Computed values

tetragonal VFeGa (110) (space group I4mm, tetragonal), 10.0 Å thin film by DFT-PBEsol → calculated bandgap energy 0.00 eV
Sc2InS, (11-20) film, about 9 Å thick (on the ordered crystal's own axes), with O for the outermost S by DFT-PBEsol → calculated bandgap energy 0.00 eV
orthorhombic Co$_{3}$Ga$_{2}$Ge$_{2}$ (100) (space group Immm, orthorhombic), 5.8 Å thin film by DFT-r2SCAN → calculated bandgap energy 0.00 eV
tetragonal TaNb$_{6}$ (100) (space group I4/mmm, tetragonal), 4.9 Å thin film by DFT-HSE06 → calculated bandgap energy 0.00 eV
tetragonal Sr$_{2}$TiPtO$_{6}$ (100) (space group I4/m, tetragonal), 11.0 Å thin film by DFT-HSE06 → calculated bandgap energy 2.15 eV
MnAu3, (0001) film, about 9 Å thick, with Pd for the outermost Au by DFT-HSE06 → calculated bandgap energy 0.00 eV
tetragonal Mn$_{2}$CrGeN (space group I4/mcm, tetragonal) by DFT-HSE06 → calculated bandgap energy 0.00 eV
orthorhombic Ti$_{2}$NbAl$_{3}$ (010) (space group Cmmm, orthorhombic), 11.9 Å thin film by optB86b-vdW → calculated bandgap energy 0.00 eV
BaBe2N2 (space group I4/mcm), (101) surface, 4.7 Å film by r2SCAN+rVV10 → calculated bandgap energy 1.87 eV
monoclinic V$_{2}$NiSi$_{2}$ (space group C2/m, monoclinic) by TM → calculated bandgap energy 0.00 eV
tetragonal LaTiGe (100) (space group P4/nmm, tetragonal), 4.1 Å thin film by DFT-HSE06 → calculated bandgap energy 0.00 eV
TiNiCuAl, thin film exposing the (110) face, roughly 8 angstroms thick by DFT-HSE06 → calculated bandgap energy 0.00 eV